Computed values

| compound | system | functional | remark | frozen-atom removal energy (to take neutral HfF4 far away with every atom frozen) [eV] |
|---|---|---|---|---|
| F-bearing amorphous HfO<sub>2</sub>, rearranged | recoil ejection of HfF4 from the surface, HfF<sub>4</sub> incl. shared ligands, outward surface-normal kick, 2 Hf-O, 3 F-Hf surface bonds, Hf 1.90 Å below the top atom, 1.19 nm² cell, 0 K | r2SCAN+rVV10 on r2SCAN geometries | not checked against measurements; a learned potential made the glass | 13.37 |